DFT results

According to r²SCAN with HSE06 band edges, an O-site vacancy in zinc vanadium oxide Zn₄V₂O₉ (P2₁, #4) (2a (0.01, 0.18, 0.08)) (remark: further charges may be stable) has a zero-phonon line for hole capture in charge state +1 of 2.56 eV, a relaxation energy for hole capture in charge state +1 of 0.86 eV, a ⟨ħω⟩ (h⁺ capture, initial q = +1) of 72 meV, a Huang–Rhys factor (lower bound) for hole capture in the +1 charge state of 12.0, a crossing-point barrier for nonradiative multiphonon hole capture by the center in charge state +1 of 0.83 eV and a peak emission energy Eem for hole capture at charge +1 (if radiative) of 1.70 eV.
At the r²SCAN with HSE06 band edges level, a S-on-Hg antisite defect in ordered Mg₀.₈Hg₀.₂S (R3m, #160) (remark: further charges may be stable) shows a zero-phonon line for hole capture in charge state -2 of 1.49 eV, a relaxation energy for hole capture in charge state -2 of 0.66 eV, a peak emission energy Eem for hole capture at charge -2 (if radiative) of 0.83 eV and a free-to-bound emission linewidth at 300 K (hole capture in charge state -2) of 0.45 eV.
According to r²SCAN+rVV10 with HSE06 band edges, a W dopant on a Nb site in rubidium silver niobium sulfide Rb₂AgNbS₄ (Fddd, #70) has a zero-phonon line for hole capture in charge state 0 of 1.84 eV, a relaxation energy for hole capture in charge state 0 of 0.32 eV, a ⟨ħω⟩ (h⁺ capture, initial q = 0) of 42 meV, a Huang–Rhys factor (lower bound) for hole capture in the 0 charge state of 7.6, a crossing-point barrier for nonradiative multiphonon hole capture by the center in charge state 0 of 1.80 eV and a peak emission energy Eem for hole capture at charge 0 (if radiative) of 1.52 eV.
At the r²SCAN+rVV10 with HSE06 band edges level, a P dopant on a S site in hafnium sulfide HfS₃ (Cmcm, #63) (8g (0.2, 0.91, 0.25)) (remark: further charges may be stable) shows a zero-phonon line for hole capture in charge state -1 of 1.13 eV, a relaxation energy for hole capture in charge state -1 of 0.26 eV, a ⟨ħω⟩ (h⁺ capture, initial q = -1) of 30 meV, a Huang–Rhys factor (lower bound) for hole capture in the -1 charge state of 8.6, a crossing-point barrier for nonradiative multiphonon hole capture by the center in charge state -1 of 0.73 eV and a peak emission energy Eem for hole capture at charge -1 (if radiative) of 0.87 eV.
At the r²SCAN with HSE06 band edges level, interstitial N in Ba2Si5N8 (Pmn21) shows a zero-phonon line for hole capture in charge state -1 of 2.17 eV, a relaxation energy for hole capture in charge state -1 of 0.82 eV, a ⟨ħω⟩ (h⁺ capture, initial q = -1) of 95 meV, a Huang–Rhys factor (lower bound) for hole capture in the -1 charge state of 8.6, a crossing-point barrier for nonradiative multiphonon hole capture by the center in charge state -1 of 0.55 eV and a peak emission energy Eem for hole capture at charge -1 (if radiative) of 1.35 eV.
According to r²SCAN with HSE06 band edges, a Li dopant on a Mg site in CaMgGe₂O₆ (C2/c, #15) has a zero-phonon energy for electron capture at a centre of charge 0 of 3.65 eV, a lattice relaxation energy for electron capture by the 0 charge state of 1.20 eV, an average phonon energy for electron capture in charge state 0 of 61 meV, a lower limit of the Huang-Rhys parameter for electron capture at q = 0 of 19.6, a classical nonradiative multiphonon (NMP) barrier for electron capture in charge state 0 of 1.25 eV and an emission peak energy for radiative electron capture in charge state 0 of 2.45 eV.
According to r²SCAN with HSE06 band edges, a Ta-on-Ga antisite defect in strontium gallium tantalum oxide SrGaTaO₅ (C2/c, #15) (remark: further charges may be stable) has a zero-phonon line for hole capture in charge state +1 of 4.39 eV, a relaxation energy for hole capture in charge state +1 of 1.35 eV, a ⟨ħω⟩ (h⁺ capture, initial q = +1) of 71 meV, a Huang–Rhys factor (lower bound) for hole capture in the +1 charge state of 18.9, a crossing-point barrier for nonradiative multiphonon hole capture by the center in charge state +1 of 1.72 eV and a peak emission energy Eem for hole capture at charge +1 (if radiative) of 3.04 eV.
At the r²SCAN with HSE06 band edges level, a Se dopant on a P site in Cu₄SiP₈ (I4₁/a, #88) (16f (0.09, 0.14, 0.37)) shows a zero-phonon line for hole capture in charge state 0 of 1.33 eV, a relaxation energy for hole capture in charge state 0 of 0.40 eV, a ⟨ħω⟩ (h⁺ capture, initial q = 0) of 24 meV, a Huang–Rhys factor (lower bound) for hole capture in the 0 charge state of 16.3, a crossing-point barrier for nonradiative multiphonon hole capture by the center in charge state 0 of 0.55 eV and a peak emission energy Eem for hole capture at charge 0 (if radiative) of 0.93 eV.
At the r²SCAN with HSE06 band edges level, an As interstitial in scheelite-type LaAsO₄ shows a zero-phonon energy for electron capture at a centre of charge +4 of 5.05 eV, a lattice relaxation energy for electron capture by the +4 charge state of 1.31 eV, an average phonon energy for electron capture in charge state +4 of 65 meV, a lower limit of the Huang-Rhys parameter for electron capture at q = +4 of 20.2, a classical nonradiative multiphonon (NMP) barrier for electron capture in charge state +4 of 2.66 eV and an emission peak energy for radiative electron capture in charge state +4 of 3.74 eV.
At the r²SCAN with HSE06 band edges level, an Al dopant on a Zn site in bismuth zinc vanadium oxide BiZn₂VO₆ (P1̄, #2) (lattice site 2i, frac. coords [0.28, 0.91, 0.59]) (remark: further charges may be stable) shows a zero-phonon line for hole capture in charge state 0 of 3.14 eV, a relaxation energy for hole capture in charge state 0 of 0.80 eV, a ⟨ħω⟩ (h⁺ capture, initial q = 0) of 76 meV, a Huang–Rhys factor (lower bound) for hole capture in the 0 charge state of 10.6, a crossing-point barrier for nonradiative multiphonon hole capture by the center in charge state 0 of 1.70 eV and a peak emission energy Eem for hole capture at charge 0 (if radiative) of 2.33 eV.
According to r²SCAN+rVV10 with HSE06 band edges, a Se interstitial in ordered ZnTe₀.₅Se₀.₅ (Cm, #8) has a zero-phonon energy for electron capture at a centre of charge +2 of 1.76 eV, a lattice relaxation energy for electron capture by the +2 charge state of 0.62 eV, an emission peak energy for radiative electron capture in charge state +2 of 1.15 eV and a photoluminescence linewidth at 300 K for recombination of a conduction-band electron with the defect in charge state +2 of 0.42 eV.
At the r²SCAN with HSE06 band edges level, a Sc-site vacancy in ordered Sc₀.₂₅Ga₀.₇₅N (Cm, #8) (remark: further charges may be stable) shows a zero-phonon line for hole capture in charge state -1 of 1.83 eV, a relaxation energy for hole capture in charge state -1 of 0.30 eV, a ⟨ħω⟩ (h⁺ capture, initial q = -1) of 53 meV, a Huang–Rhys factor (lower bound) for hole capture in the -1 charge state of 5.7, a crossing-point barrier for nonradiative multiphonon hole capture by the center in charge state -1 of 1.92 eV and a peak emission energy Eem for hole capture at charge -1 (if radiative) of 1.53 eV.
According to r²SCAN with HSE06 band edges, Be on Al's site in alpha-Al2O3 (R-3c) has a zero-phonon energy for electron capture at a centre of charge 0 of 5.96 eV, a lattice relaxation energy for electron capture by the 0 charge state of 1.41 eV, an average phonon energy for electron capture in charge state 0 of 79 meV, a lower limit of the Huang-Rhys parameter for electron capture at q = 0 of 17.8, a classical nonradiative multiphonon (NMP) barrier for electron capture in charge state 0 of 3.66 eV and an emission peak energy for radiative electron capture in charge state 0 of 4.55 eV.
At the r²SCAN with HSE06 band edges level, a Ca-site vacancy in CaMg₃SiN₄ (I4₁/a, #88) (remark: further charges may be stable) shows a zero-phonon energy for electron capture at a centre of charge -1 of 2.56 eV, a lattice relaxation energy for electron capture by the -1 charge state of 0.53 eV, an average phonon energy for electron capture in charge state -1 of 73 meV, a lower limit of the Huang-Rhys parameter for electron capture at q = -1 of 7.3, a classical nonradiative multiphonon (NMP) barrier for electron capture in charge state -1 of 1.95 eV and an emission peak energy for radiative electron capture in charge state -1 of 2.03 eV.
At the r²SCAN with HSE06 band edges level, a W-on-N antisite defect in strontium tungsten nitride Sr₃WN₄ (Pmn2₁, #31) (4b position, fractional coordinates 0.2, 0.69, 0.55) (remark: further charges may be stable) shows a zero-phonon energy for electron capture at a centre of charge +2 of 1.86 eV, a lattice relaxation energy for electron capture by the +2 charge state of 0.69 eV, an average phonon energy for electron capture in charge state +2 of 40 meV, a lower limit of the Huang-Rhys parameter for electron capture at q = +2 of 17.1, a classical nonradiative multiphonon (NMP) barrier for electron capture in charge state +2 of 0.49 eV and an emission peak energy for radiative electron capture in charge state +2 of 1.16 eV.
According to r²SCAN with HSE06 band edges, a Sc interstitial in lutetium scandium oxide Lu₃ScO₆ (R3̄, #148) has a zero-phonon line for hole capture in charge state +2 of 3.92 eV, a relaxation energy for hole capture in charge state +2 of 1.17 eV, a ⟨ħω⟩ (h⁺ capture, initial q = +2) of 50 meV, a Huang–Rhys factor (lower bound) for hole capture in the +2 charge state of 23.3, a crossing-point barrier for nonradiative multiphonon hole capture by the center in charge state +2 of 1.62 eV and a peak emission energy Eem for hole capture at charge +2 (if radiative) of 2.75 eV.
At the r²SCAN with HSE06 band edges level, a Si dopant on a vanadium site in strontium vanadium nitride Sr₂VN₃ (C2/c, #15) (remark: further charges may be stable) shows a zero-phonon energy for electron capture at a centre of charge 0 of 1.88 eV, a lattice relaxation energy for electron capture by the 0 charge state of 0.46 eV, an average phonon energy for electron capture in charge state 0 of 62 meV, a lower limit of the Huang-Rhys parameter for electron capture at q = 0 of 7.5, a classical nonradiative multiphonon (NMP) barrier for electron capture in charge state 0 of 1.09 eV and an emission peak energy for radiative electron capture in charge state 0 of 1.41 eV.
At the HSE06 level, a N interstitial in Ga₇BN₈ (Cm, #8) (remark: further charges may be stable) shows a zero-phonon energy for electron capture at a centre of charge +1 of 2.26 eV, a lattice relaxation energy for electron capture by the +1 charge state of 0.92 eV, an average phonon energy for electron capture in charge state +1 of 94 meV, a lower limit of the Huang-Rhys parameter for electron capture at q = +1 of 9.8, a classical nonradiative multiphonon (NMP) barrier for electron capture in charge state +1 of 0.48 eV and an emission peak energy for radiative electron capture in charge state +1 of 1.33 eV.
At the r²SCAN with HSE06 band edges level, a Sn-site vacancy in zinc indium tin phosphide ZnIn₂SnP₄ (I4̄2m, #121) shows a zero-phonon energy for electron capture at a centre of charge +2 of 0.87 eV, a lattice relaxation energy for electron capture by the +2 charge state of 0.52 eV, an average phonon energy for electron capture in charge state +2 of 12 meV, a lower limit of the Huang-Rhys parameter for electron capture at q = +2 of 44.6 and a classical nonradiative multiphonon (NMP) barrier for electron capture in charge state +2 of 0.06 eV.
According to r²SCAN with HSE06 band edges, F on O's site in Ge2SiO6 (C2/c) (site 8f at 0.1 0.17 0.16) has a zero-phonon line for hole capture in charge state 0 of 3.60 eV, a relaxation energy for hole capture in charge state 0 of 2.08 eV, a ⟨ħω⟩ (h⁺ capture, initial q = 0) of 45 meV, a crossing-point barrier for nonradiative multiphonon hole capture by the center in charge state 0 of 0.28 eV, a peak emission energy Eem for hole capture at charge 0 (if radiative) of 1.52 eV and a free-to-bound emission linewidth at 300 K (hole capture in charge state 0) of 0.86 eV.
At the r²SCAN+rVV10 with HSE06 band edges level, a F dopant on a Se site in ordered W₀.₅Mo₀.₅SeS (P6̄m2, #187) shows a zero-phonon line for hole capture in charge state 0 of 0.88 eV, a relaxation energy for hole capture in charge state 0 of 0.35 eV, a ⟨ħω⟩ (h⁺ capture, initial q = 0) of 24 meV, a Huang–Rhys factor (lower bound) for hole capture in the 0 charge state of 14.7, a crossing-point barrier for nonradiative multiphonon hole capture by the center in charge state 0 of 0.20 eV and a peak emission energy Eem for hole capture at charge 0 (if radiative) of 0.53 eV.
According to r²SCAN with HSE06 band edges, a Mo dopant on a Nb site in Nb₉O₂₁(PO₄) (I4̄, #82) (8g (0.11, 0.22, -0.01)) (remark: further charges may be stable; By its imaginary polar vibration the perfect crystal would distort at 0 K, and these numbers are for the undistorted form; Its formation energy is below zero at every Fermi level, so either the crystal takes up this defect in bulk, or a competing phase that would limit it isn't listed) has a zero-phonon line for hole capture in charge state 0 of 2.91 eV, a relaxation energy for hole capture in charge state 0 of 0.82 eV, a ⟨ħω⟩ (h⁺ capture, initial q = 0) of 87 meV, a Huang–Rhys factor (lower bound) for hole capture in the 0 charge state of 9.4, a crossing-point barrier for nonradiative multiphonon hole capture by the center in charge state 0 of 1.34 eV and a peak emission energy Eem for hole capture at charge 0 (if radiative) of 2.09 eV.
According to r²SCAN with HSE06 band edges, a F dopant on a Te site in ordered ZnTe₀.₂Se₀.₈ (I4̄m2, #119) has a zero-phonon energy for electron capture at a centre of charge 0 of 1.07 eV, a lattice relaxation energy for electron capture by the 0 charge state of 1.00 eV, an average phonon energy for electron capture in charge state 0 of 14 meV, a lower limit of the Huang-Rhys parameter for electron capture at q = 0 of 70.3 and a classical nonradiative multiphonon (NMP) barrier for electron capture in charge state 0 of 0.00 eV.
According to r²SCAN with HSE06 band edges, a Si interstitial in SrSiO₃ (P1̄, #2) has a zero-phonon line for hole capture in charge state +1 of 4.06 eV and a relaxation energy for hole capture in charge state +1 of 3.10 eV.